Compound; Symmetry; Case; Functional; Result
Al5P4As; I-4; -2% (001) biaxial strain; DFT-PBEsol; calculated band gap 1.24 eV
potassium scandium titanium oxide (KScTi2O6); Fm-3m; -; mBJ; mean electron effective mass 0.88 m_e
sodium vanadium oxide (Na2VO3); Cmc21; -; r2SCAN0; calculated band gap 4.11 eV
Ni-Cu-Al compound NiCuAl3; P3m1; at 10 GPa; DFT-PBEsol; "lattice constant a 3.968 Å; lattice constant c 4.787 Å; density 5.169 g/cm³; mean distance to the nearest neighbour 2.373 Å; shortest distance from Ni to its first shell of neighbours 2.354 Å; longest distance from Ni to its first shell of neighbours 2.685 Å"
yttrium scandium indium nitride (YSc2In2N5); R3m; R3m chemical order, 12% hetero-pairs; DFT-PBEsol; "density 6.432 g/cm³; mean distance to the nearest neighbour 2.291 Å; lattice constant a 3.287 Å; lattice constant c 79.19 Å"
L11 NiCu; -; -; DFT-PBEsol; "lattice constant a 2.477 Å; lattice constant c 12.23 Å; density 9.374 g/cm³; mean distance to the nearest neighbour 2.477 Å"
ZrSnS2Se2; C2; uniaxial strain ε = +1.5% along [010]; PBE0@PBE; calculated band gap 2.72 eV
cobalt nickel silicide (Co3NiSi8); R-3m; +1% (0001) biaxial strain; GFN1-xTB (tight binding); "energy relative to the unstrained cell 1.956 meV/atom; mean in-plane stress, positive in tension 2.142 GPa"